{"compound": "regular-density glassy SiO2 (structure created by bond switching)", "system": "one Cl2 molecule", "method": "r²SCAN+rVV10", "remark": "not checked against measurements; the glass is a bond-switching model", "solution energy at the most stable site (relative to the free gas, negative if bound, median of 5 cells) [eV]": -0.50, "ΔE_sol with ZPE (most stable site, relative to the free gas, < 0 if bound, median of 5 cells) [eV]": -0.47}
{"compound": "amorphous GeS2 network", "system": "one H2O molecule", "method": "PBE0-D3(BJ) on r²SCAN+rVV10 geometries", "remark": "not checked against measurements; a learned potential made the glass", "solution energy at the most stable site (relative to the free gas, negative if bound, median of 5 cells) [eV]": -0.62}
{"compound": "amorphous ZnSnO3 network", "system": "one H2O molecule", "method": "r²SCAN on r²SCAN+rVV10 geometries", "remark": "not checked against measurements; a learned potential made the glass; for the intact gas, which may also react with the glass; in some cells the energy may include a settling of the glass, or a lower site may be missing", "solution energy at the most stable site (relative to the free gas, negative if bound, median of 3 cells) [eV]": -0.28}
{"compound": "Si52N56H16 model of Si-rich a-SiN:H with 13% hydrogen content", "system": "one H2 molecule", "method": "rev-vdW-DF2 on r²SCAN+rVV10 geometries", "remark": "not checked against measurements; the glass is a bond-switching model", "solution energy at the most stable site (relative to the free gas, negative if bound, median of 5 cells) [eV]": -0.12}